Computed values

Within HSE06-D3(BJ)//r2SCAN+rVV10 with a CCSD(T) cluster correction, the etch step (*O)3SiF + HF(g) + HF(g) → (*O)2SiF2 + *OH + HF(g) (HF breaking the Si-O back bond, with a second HF as the proton's relay) on low-cristobalite SiO<sub>2</sub>(101) surface with 4.9 F per 100 Å² (in-plane cell area of 1.63 nm²) (remark: not checked against measurements; a better way to the gas may need less) is found to have an E<sub>des</sub> of the gaseous product of 0.29 eV.
Pca2₁ ZrO<sub>2</sub> with 6.25% In on cation sites, compensated by vacancies on 1.56% of O sites (film orientation (111), -2% biaxial strain, Zr<sub>30</sub>In<sub>2</sub>O<sub>63</sub> simulation cell, one quasi-random structure) was studied in r2SCAN+rVV10, where its volume per cation equals 33.34 Å³, its mean polar displacement of the anions from their fluorite sites equals 0.276 angstrom and its average in-plane stress (positive = tensile, negative = compressive) equals -7.6 GPa.
Within scalar-relativistic LDA, an isolated neutral Te–Ta atom pair (lowest electronic state obtained, classical binary collision, repulsive part of the potential only, energy in the centre-of-mass frame) (remark: not checked against measurements) is found to have a transport cross-section σ<sub>tr</sub> at E = 100 eV of 5.64 Å², a transport cross-section σ<sub>tr</sub> at E = 300 eV of 3.65 Å², a transport cross-section σ<sub>tr</sub> at E = 1000 eV of 2.08 Å² and a transport cross-section σ<sub>tr</sub> at E = 3000 eV of 1.17 Å².
Within r2SCAN+rVV10, an unsupported 6-cation-layer HfO<sub>2</sub> (100) slab cleaved from the antipolar Pbca phase (hkl for a 10.0 × 5.2 × 5.0 Å cell, ε<sub>biax</sub> = +1.5%, bare) (remark: not checked against measurements) is found to have an E<sub>bulk</sub>(parent crystal, same strain) − E<sub>bulk</sub>(monoclinic P21/c, unstrained) of 44.8 meV per cation.
Mo at the Σ11 (113)[1-10] symmetric tilt grain boundary of fcc Rh (one solute per 0.84 nm² of boundary area) was studied in r2SCAN (remark: this method missed its lab check), where its solute segregation energy to the lowest-energy site from a substitutional site in bulk Rh (negative if bound) equals -0.01 eV.
an adlayer of C<sub>6</sub>H<sub>6</sub> on the Al-terminated (110) surface of Al<sub>3</sub>Ti (A = 1.87 nm²) was studied in optB88-vdW//rev-vdW-DF2 (remark: not checked against measurements; a forced packing, past saturation), where its E<sub>ads</sub> per adsorbate at 3.2 nm⁻² (average, negative = bound) equals 0.14 eV.
Within HSE06, the H-O pair (H<sub>i</sub>–O<sub>i</sub>) in β-Si<sub>3</sub>N<sub>4</sub> (P6<sub>3</sub>/m) (charge 0, spin 1/2, about C1 symmetry, nucleus: N with 3 Si at 1.75 to 1.77 Å, 2.16 Å from the atom with the most spin) (remark: this charge is never the stable one) is found to have an atomic p spin population ρ<sub>p</sub> (PAW sphere) of 0.224 electrons.
Within ωB97M-V//ωB97X-D3(BJ), the gas-phase dissociation iPr-fmd⁻ → CH3CHNCHNCH(CH3)2⁻ + CH3 (parent molecule: the neutral radical of the N,N'-diisopropylformamidinato ligand) (remark: not checked against measurements) is found to have a ΔE of dissociation at 0 K of 3.12 eV.
gaseous Rh(PH3) (name: (phosphine)rhodium) was studied in CCSD(T)//ωB97X-D3(BJ) (remark: not checked against measurements; a ground state's spin is unsure; more diffuse functions might bind the anion more), where its adiabatic electron affinity (AEA) equals 0.41 eV and its vertical electron detachment energy of the anion equals 0.40 eV.
As on the S site (As<sub>S</sub>) in 2H-WS<sub>2</sub> was studied in DD-RSH-CAM (remark: may be too deep; this method missed its lab check), where its charge-state transition level (-/0) referenced to the VBM equals 0.14 eV and its charge-state transition level (-/0) under the CBM equals 1.48 eV.
Within RPBE, a single Ru adatom on the Cu_0.75Ta_0.25 top layer of Cu(111) (remark: the same calculation in r2SCAN+rVV10 missed its lab check on metal adatoms; the adatom is metastable, as it's lower once it enters or rearranges the surface; the added element's arrangement is assumed) is found to have an energy change on adsorbing an isolated atom on the surface (negative if bound) of -4.955 eV.
the gas-phase ion-pair formation e⁻ + SnCl2(NMe2)2 → SnCl(NMe2)2⁺ + Cl⁻ + e⁻ was studied in B2GP-PLYP-D3(BJ)//ωB97X-D3(BJ) (remark: not checked against measurements; a ground state's spin is unsure), where its thermodynamic threshold energy at 0 K equals 7.03 eV.
ScHCl<sub>2</sub>* → ScCl<sub>2</sub>* + H* on Al/Sc-terminated Al<sub>3</sub>Sc(111) was studied in optB88-vdW//rev-vdW-DF2 (remark: the same calculation in rev-vdW-DF2 missed its lab check), where its energy barrier for the surface reaction from the adsorbed initial state equals 0.21 eV.
the reaction NbCp(CO)4(g) + 4 SiH3Cl(g) → NbSi2(s) + 5/3 CH3CCH(g) + 2 SiCl2(g) + 4 CO(g) + 31/6 H2(g) was studied in optB88-vdW//rev-vdW-DF2 (remark: this method missed its lab check, putting depositions too far uphill), where its ΔE<sub>rxn</sub> (electronic) equals 7.04 eV, its reaction free energy at 200 °C with each gas at 1 bar equals 1.46 eV, its reaction free energy at 300 °C with each gas at 1 bar equals 0.39 eV and its reaction free energy at 400 °C with each gas at 1 bar equals -0.67 eV.
Within DD-RSH-CAM, Gd on Mo's site in 2H-MoS2 (P63/mmc) (remark: not converged with the cell's size; the carriers may be the host's own; this method missed its lab check; 4f levels left out) is found to have a charge-state transition level (-/0) referenced to the VBM of 0.10 eV, a charge-state transition level (-/0) under the CBM of 1.37 eV, a charge-state transition level (2-/-) referenced to the VBM of 0.85 eV and a charge-state transition level (2-/-) under the CBM of 0.61 eV.
Within rev-vdW-DF2, the elementary step MoOBr<sub>4</sub>* → MoOBr<sub>3</sub>* + Br* on β-Mo<sub>2</sub>N(001) (Mo/N termination) (remark: this method missed its lab check) is found to have an energy barrier for the surface reaction from the adsorbed initial state of 0.02 eV and an E<sub>a</sub>,app (from the gas-phase reactant) of -6.44 eV.
Within r2SCAN+rVV10, initially bare GaN(10-10) with 4.1 N per nm² removed and 3 Cl put in place of each (cell area 0.99 nm²) (remark: a rebuilt layer, which a real surface needn't reach) is found to have a Bader charge before modification (mean), lifted surface Ga bonded to 3 added Cl of 1.62 e and an average Bader charge after modification on lifted surface Ga bonded to 3 added Cl of 1.64 e.
a substitutional nitrogen impurity (N_O) in an amorphous oxide of Ga and Zn in the atomic ratio 2:1 (O site with bonds to Ga (1.81, 1.88 Å) and Zn (1.99 Å) before defect formation, ε<sub>F</sub> at the CBM, μ = ½E(N<sub>2</sub>) and ½E(O<sub>2</sub>)) was studied in DD-PBE0 (remark: a learned potential made the glass; not checked against measurements, and a related check on crystals missed; a single hole may be bound too weakly; one site in one model), where its charged-state formation energy (q = 0) equals 4.53 eV.
Ni(CH2CHCH)Cp adsorbed on Si-terminated NiSi2(111) was studied in rev-vdW-DF2, where its net charge of the adsorbed species by Bader analysis equals -1.85 e, its work function change upon adsorption at one adsorbate per 1.15 nm² equals -0.72 eV and its wavenumber of the stiffest harmonic adsorbate mode equals 3120 1/cm.
dissociative electron attachment to gas-phase WF<sub>3</sub>Cl<sub>2</sub> yielding Cl⁻ and WF<sub>3</sub>Cl was studied in CCSD(T)//ωB97X-D3(BJ) (remark: not checked against measurements; a ground state's spin is unsure), where its thermodynamic threshold energy at 0 K equals -0.25 eV.
gaseous CH2=CF (name: 1-fluorovinyl radical) was studied in ωB97M-V//ωB97X-D3(BJ) (remark: not checked against measurements; spin-contaminated), where its vertical IP equals 10.37 eV.
Within r2SCAN+rVV10, H2O adsorbed on a full inhibitor layer of butanethiol (bound by BuSH + OH* → C4H9S* + H2O; 4.1 per nm²) on W native oxide, modeled as a-WO<sub>3</sub> with 4.1 OH/nm² (supercell area of 1.46 nm²) (remark: one patch of a glass that a learned potential made) is found to have a change in the cell's dipole moment on adsorption (positive if its positive end points outward) of -0.18 e Å, a ΔE<sub>ZPE</sub> of adsorption of 0.07 eV and an entropy change on adsorption (harmonic approximation, 250 °C, 1 bar) of -120 J/(mol K).
A missing C atom (v<sub>C</sub>) in 4H-SiC (4H polytype, charge -1, spin 1/2, on the quasi-cubic site of C, about Cs symmetry, nucleus: C with 4 Si at 1.87 to 1.93 Å, 1.93 Å from the atom with the most spin, mean of 2 alike) was studied in r2SCAN on HSE06 geometries (remark: in a test radical the isotropic part was over 25% off the all-electron value), where its A<sub>iso</sub>(¹³C) equals 46.0 MHz and its anisotropic ¹³C HFC A<sub>aniso</sub> (A∥ = A<sub>iso</sub> + 2A_aniso) equals 5.12 MHz.
Within r2SCAN-D4//ωB97X-D3(BJ), gaseous WHF2 (name: difluorohydridotungsten) (remark: not checked against measurements; a ground state's spin is unsure) is found to have a vertical IP of 8.61 eV, an adiabatic ionization energy of 8.12 eV, a vertical EA of 0.84 eV, an adiabatic electron affinity (AEA) of 1.04 eV and a vertical electron detachment energy of the anion of 1.52 eV.
Within PBEsol, a rutile TiO<sub>2</sub> supercell (16 formula units) containing 1 oxygen vacancy and 1 Pb substituting for Ti (lowest-energy arrangement identified, zero stress, space group Cm (No. 8), axes of the ideal rutile cell with a ≤ b) (remark: not checked against measurements; the rutile cell is partly reconstructed; the rutile cell can't hold a distortion that may lower it; the cell is polar, so this may be a frozen ferroelectric's response; undoped rutile TiO2 comes out much too soft; includes local shifts around the defects) is found to have an ionic polarization calculated from formal charges of 11.9 μC/cm².
Within PBEsol, interstitial B at the (101) twin boundary in C54 TiSi2 (1.24 solute atoms per nm², with a the shortest axis and c the longest) (remark: not checked against measurements; the solute's site lies off the boundary plane) is found to have a segregation energy at the most favorable site relative to the corresponding bulk TiSi<sub>2</sub> site, negative if segregating of 0.22 eV.
Within RPBE ΔSCF on r2SCAN+rVV10 geometries, a surface Ta atom (bonded to 5 N, and to Cl of the adsorbate; level with the adsorbate-free surface's top heavy atom) beside reacted Cl2 (split into 2 × Cl (on Ta)) on distorted cubic TaN(100) without adsorbates (coverage 0.65 × 10¹⁴ cm⁻²) (remark: its lab check passed, but had no case like this; the thin slab distorts; the surface is metastable, as it has a lower form; the slab is probably too thin, so it may be 0.4 eV off; other products may be lower) is found to have an E<sub>B</sub>(Ta 4f7/2) − E<sub>B</sub>(substrate Ta 4f7/2) of 0.16 eV.
AlMe3 adsorbed on InP(100)-(2×2), ending in P dimers with one H each (undissociated, 0.72 molecules/nm²) was studied in r2SCAN+rVV10 (remark: at best metastable, as a reacted form is lower in r2SCAN+rVV10), where its shortest Al_ads–P_surf bond distance equals 2.51 angstrom and its maximum change in Al–C bond length upon adsorption equals 0.053 angstrom.
Within r2SCAN, a Ga atom (bonded to 4 O; 3.09 Å from the defect) at interstitial H (charge -1; as H on metal; nearest metals Zn at 1.7 Å, Ga at 1.7 Å, Ga at 3.1 Å, In at 3.4 Å and In at 3.4 Å) in InGaZnO<sub>4</sub> in the amorphous phase (remark: such values missed their lab check; a learned potential made the glass; usually not the lowest form at this charge; includes a lasting rearrangement of the glass) is found to have a C_Q (e²qQ/h) of ⁷¹Ga of -15.5 MHz and an asymmetry parameter of the nuclear quadrupole interaction of 0.42.
V_O defect in the interface region of a-Al<sub>2</sub>O<sub>3</sub> on a-InGaZnO<sub>4</sub> (distance to interface 2 = 6.6 Å, in a-InGaZnO<sub>4</sub>, nearest neighbors 2 × Ga, 1 × In, 1 × Zn) was studied in HSE06 (remark: one site in one model; this method missed its lab check), where its one third of the trace of the 115In hyperfine tensor A, atom with the most spin, charge state +1 equals 2751.6 MHz.
Within one-shot HSE06 on r2SCAN+rVV10 orbitals and geometries, an m-Hf<sub>0.5</sub>Zr<sub>0.5</sub>O<sub>2</sub> (011) slab in vacuum (P21/c, 8 cation layers) (alternating Hf/Zr layers, NH substituted for O at 1 site(s) per 38 Å² cell on each side) (remark: not checked against measurements; sensitive to the arrangement of H) is found to have an ionization energy shift with respect to the bare film (referenced to the bulk band edge, average of both faces) of 0.05 eV.
the sublimation Zn2(C5Me5)2(s) → Zn2(C5Me5)2(g) (molecular crystal in the P-1 structure, primitive cell of 2 formula units) was studied in r2SCAN-D4//rev-vdW-DF2 (remark: the same calculation in rev-vdW-DF2 missed its lab check on differences between like compounds), where its sublimation energy at 0 K without ZPE equals 120.8 kJ mol⁻¹, its sublimation enthalpy ΔH<sub>sub</sub> at 298 K equals 117.4 kJ mol⁻¹ and its D4 term of the sublimation energy excluding zero-point and thermal effects equals 87.2 kJ mol⁻¹.